| crystal | symmetry | case | method | remark | formation energy [eV] |
|---|---|---|---|---|---|
| NaSrCuF6 | P312 | neutral Ar interstitial, 27-atom cell, from the pure elements | PET-OMat-S (machine-learned potential) | - | 1.58 |
| IrAgCu6 | P4/mmm, #123 | neutral Cu vacancy (V_Cu) (next to 4 Ag and 8 Cu), 32-atom host supercell, chemical potentials taken from the elemental phases | PBEsol | - | 0.93 |
| In3NAsSb | Cm, #8 | neutral In vacancy (V_In) (site 2 of 3), 36-atom host supercell, chemical potentials taken from the elemental phases | PET-MAD-S 1.6 (machine-learned potential) | - | 1.91 |
| CaPb4S5 | I4/m, #87 | neutral S vacancy (V_S) (next to 1 Ca and 5 Pb), 30-atom host supercell, chemical potentials taken from the elemental phases | r2SCAN | - | 2.82 |
| Ca3Ru4Ga4 | I-43m, #217 | neutral Ca vacancy (V_Ca), 33-atom host supercell, chemical potentials taken from the elemental phases | optB88-vdW | doubtful: it includes the strain energy of another functional's geometry | 3.07 |
| Mg2Ga3AlO8 | R3m, #160 | neutral Mg on the Ga site (Mg_Ga), 28-atom host supercell, chemical potentials taken from the elemental phases | r²SCAN+rVV10 | - | 0.80 |
| Y2Sc2BBr5 | C2/m, #12 | neutral Sc on the Y site (Sc_Y), 30-atom host supercell, chemical potentials taken from the elemental phases | r2SCAN | - | 0.24 |
| Hf3Zr3Nb2N8 | C2/m, #12 | neutral Nb vacancy (V_Nb), 48-atom host supercell, chemical potentials taken from the elemental phases | PBEsol | doubtful: it relaxed to a cell whose proportions differ from the given one's by over 8% | 1.23 |
| Pt3SeS3Te2 | P3m1, #156 | neutral interstitial S (S_i), 36-atom host supercell, chemical potentials taken from the elemental phases | SG4 | doubtful: it includes the strain energy of another functional's geometry | 0.75 |
| W3MoSSe7 | Pm, #6 | neutral W on the Se site (W_Se) (site 4 of 7), 24-atom host supercell, chemical potentials taken from the elemental phases | PET-OMat-S (machine-learned potential) | doubtful: it includes the strain energy of another functional's geometry | 5.29 |
| WRuNi2 | P4/mmm, #123 | neutral Ni on the Ru site (Ni_Ru), 32-atom host supercell, chemical potentials taken from the elemental phases | PBEsol | - | 0.40 |
| NbWSiC3 | P3m1, #156 | neutral Si on the W site (Si_W), 24-atom host supercell, chemical potentials taken from the elemental phases | r2SCAN | doubtful | -0.87 |
| Pt4SSe5Te2 | Pm, #6 | neutral S on the Pt site (S_Pt) (next to 4 Se and 2 Te), 24-atom host supercell, chemical potentials taken from the elemental phases | MACE-MPA-0 (machine-learned potential) | doubtful: it includes the strain energy of another functional's geometry | 2.23 |
| Mg5LaY2 | I4/mmm | neutral La-on-Y antisite, 40-atom cell, from the pure elements | optB88-vdW | doubtful: it includes the strain energy of another functional's geometry | 0.03 |
| K4CdBr6 | R-3c, #167 | neutral Cu interstitial defect (Cu_i), 44-atom host supercell, chemical potentials taken from the elemental phases | HSE06 | doubtful: it includes the strain energy of another functional's geometry | 2.56 |
| HgZn2Te3 | Pm, #6 | neutral Zn vacancy (V_Zn) (site 4 of 4), 24-atom host supercell, chemical potentials taken from the elemental phases | LDA | - | 1.93 |
| Ca4ZnAl | P4/mmm, #123 | neutral Zn vacancy (V_Zn), 24-atom host supercell, chemical potentials taken from the elemental phases | mBEEF | doubtful: it includes the strain energy of another functional's geometry | 1.07 |
| Pd3Au8 | C2/m, #12 | neutral Au vacancy (V_Au) (site 1 of 4), 33-atom supercell, Au-rich conditions | PBEsol | - | 1.09 |
| W3Ru3Pt2 | Pmmm | neutral Pt vacancy, 32-atom cell, from the pure elements | HSE06 | doubtful: it includes the strain energy of another functional's geometry | 4.59 |
| ZrGa2Al | I-4m2, #119 | neutral Zr on the Al site (Zr_Al), 36-atom host supercell, chemical potentials taken from the elemental phases | r2SCAN | - | 0.97 |
| WMo2VTe8 | Pmm2 | neutral Te vacancy (site 3 of 4), 24-atom cell, from the pure elements | HSE06 | doubtful: it includes the strain energy of another functional's geometry | 1.67 |
| WMo | R3, #146 | neutral W on the Mo site (W_Mo) (14-fold site), 32-atom supercell, Mo-rich conditions | PET-MAD-S 1.6 (machine-learned potential) | - | -0.26 |
| NbAuAl | P-6m2, #187 | neutral Au on the Nb site (Au_Nb), 36-atom host supercell, chemical potentials taken from the elemental phases | PBEsol | - | 0.03 |
| Y8GaGe3Te4 | R-3m | neutral Ga-on-Ge antisite, 32-atom cell, from the pure elements | HSE06 | doubtful: it includes the strain energy of another functional's geometry | 1.38 |